crystal & case & theory & remark & Y 3d5/2 CEBE (vs. vacuum, calibrated to one measured line) [eV] \\
\hline
fluorinated (111) face of bixbyite-structured Y2O3 carrying 3.1 bridging fluorine atoms per square nanometer & surface Y atom (bonded to 5 O and F; 1.2 Å below the surface's top heavy atom; one of 7 alike) & HSE06 ΔSCF on r²SCAN+rVV10 geometries & its lab check passed, but had no case like this; its calibration, in a metal, may not carry over; less sure for a transition metal in a compound & 161.50 \\